* cubic perovskite potassium trifluoromagnesate: DFT-PBEsol density 3.160 g/cm3, average nearest-neighbor distance 2.157 Å, lattice parameter a 3.985 Å, mean Mg-site bond distance (CN = 6) 1.992 Å [observed: density = 3.2 g/cm³, a = 4.01 Å (perovskite, cubic or pseudocubic cell)]
* L12 MnPt3 in Pm-3m: DFT-PBE average DOS within approximately ±0.2 eV of the Fermi level 0.785 states/eV per atom, average electron speed at the Fermi level 4.183 10⁵ m/s, spin polarization ratio near the Fermi energy 30.64 %, largest local spin magnetic moment μ_spin 3.573 μ_B [observed: ordered moment = 3.64 μB (Cu3Au type, for Mn)]